{"formula": "Cu(111) (bare) versus SiOCH, represented by methylated amorphous SiO2 with 2.8 Si–CH3 and 1.4 OH per nm²", "case": "initial uptake of TiI4 with no inhibitor, precursor at 10 Pa", "xc": "transition-state theory on optB88-vdW//r2SCAN+rVV10 (no better than guessing on published processes)", "remark": "r2SCAN+rVV10 missed its lab check on sticking probabilities; first steps on ideal surfaces, not a film's selectivity; one patch of a glass that a learned potential made; the limits are for a further step that takes 1 s or no time; the slab may have a lower form; this approach missed its lab check on selectivity; uptake on Cu(111) may be too high", "minimum log10 ratio of the uptake rate on Cu(111) to that on SiOCH at 550 °C": -0.4, "upper limit of the log10 uptake-rate ratio Cu(111)/SiOCH at 550 °C": 2.9}